Computed values

compound & case & functional & remark & result \\
\hline
bilayer of WSSe (S-W-Se from the bottom) on WSSe (Se-W-S from the bottom) in AbA AbA stacking & under a vertical pressure of 1 GPa, sites lettered from the bottom, anions in capitals & HSE06-D3(BJ) on r²SCAN+rVV10 geometries & not checked against measurements; sensitive to the layer spacing, which this method didn't relax & stacking energy (enthalpy) relative to AbA BcB 166.87 meV per unit cell \\
bilayer of MoSSe (Se-Mo-S from the bottom) on MoSSe (S-Mo-Se from the bottom) with its upper layer shifted 1/6 of the cell's long diagonal from AbA AbA stacking & under a vertical pressure of 4 GPa, sites lettered from the bottom, anions in capitals, AbA BcB is at 1/3 & r²SCAN+rVV10 & not checked against measurements & stacking energy (enthalpy) relative to AbA BcB 110.11 meV per unit cell; interlayer spacing d (between the facing atomic planes) 3.249 Å; potential step (top vacuum minus bottom vacuum) -14.8 mV \\